Calculated properties

Crystal	Case	Theory	Remark	Shift of the vacuum level by the adsorbate (relative to the adsorbate-free surface) [eV]
SiO2(101) (α-cristobalite, single SiOH: 4.9 nm⁻²)	adsorbed product of the step O-Mn(EtCp)* + H2S → O-Mn(SH)* + EtCpH (earlier: Mn(EtCp)2 binds at O-H and loses EtCp as EtCpH), adsorbed at an areal density of 0.61/nm²	r2SCAN on r2SCAN+rVV10 geometries	the product may have lower forms	0.23